DFT results

O interstitial near the amorphous HfO<sub>2</sub>/amorphous InGa<sub>3</sub>Zn<sub>2</sub>O<sub>8</sub> interface (0.1 Å into the amorphous HfO2 from interface 2, bonded to 1 In + 2 O at charge +2, bonded to 2 Ga + 1 In + 1 Zn at charge -2) was studied in r²SCAN (remark: one site in one model; one charge is only metastable; the glass itself may hold the carrier; the defect moves or rebonds away from this site; its depth differs with its charge; the same calculation in HSE06 missed its lab check), where its thermodynamic charge-state transition energy (+2/+1) measured from the valence band top of amorphous InGa<sub>3</sub>Zn<sub>2</sub>O<sub>8</sub> equals -0.41 eV.
interstitial Ga near the interface of amorphous Al2O3 on amorphous InGa3Zn2O8 (1.3 Å into the amorphous InGa3Zn2O8 from interface 1, bonded to 4 O at charge +3, bonded to 1 Ga + 3 O at charge +1) was studied in r²SCAN (remark: one site in one model; a metastable level in HSE06; includes a wider rearrangement of the stack; the defect moves or rebonds away from this site; not converged with the cell's size; an unsure charge correction; the same calculation in HSE06 missed its lab check), where its thermodynamic charge-state transition energy (+2/+1) measured from the valence band top of amorphous InGa<sub>3</sub>Zn<sub>2</sub>O<sub>8</sub> equals 1.42 eV.